Simulation summary

DFT (PBEsol) run on Rb2MoI4Br2 [I4/mmm, No. 139] finished: computed band-gap energy = 0.00 eV
B1WC run on BeO2 [Pa-3], +1% biaxial strain in the (001) plane finished: computed band-gap energy = 6.03 eV
hybrid DFT (HSE06) run on InAl4As3Bi2 [Imm2, No. 44] finished: computed band-gap energy = 0.76 eV
DFT (r2SCAN) run on CsRbK4Te2H2 [I4/mmm, No. 139], -4.5% uniaxial deformation along [110], cell otherwise fixed finished: computed band-gap energy = 2.75 eV
hybrid DFT (HSE06) run on NaSrZnAs [Imm2] finished: computed band-gap energy = 0.67 eV
HSE06+D3(BJ) run on InSeI [C2/m, No. 12] finished: computed band-gap energy = 2.03 eV
hybrid DFT (HSE06) run on D022 TaAl3 [I4/mmm], -0.5% biaxial strain in the (100) plane finished: computed band-gap energy = 0.00 eV [expt.: unstrained TaAl3 (I4/mmm): band gap = 0 eV (metallic, no gap)]
DFT (LDA) run on GaAl3N3P [Amm2, No. 38], under uniaxial strain of -1.5% in the [010] direction finished: computed band-gap energy = 0.00 eV
hybrid DFT (HSE06) run on HgAl4As4Se [R3m, No. 160] finished: computed band-gap energy = 1.92 eV
DFT (LDA) run on AuGeAs2 [C2/m, No. 12], (010) in-plane biaxial strain of +0.75% finished: computed band-gap energy = 0.00 eV
hybrid DFT (HSE06) run on MgRuGe2O6 [C2/m, No. 12] (remark: doubtful) finished: computed band-gap energy = 1.27 eV
GLLB-SC run on ScAlN2 [P3m1], -2.25% uniaxial strain along [11-20] finished: computed band-gap energy = 5.36 eV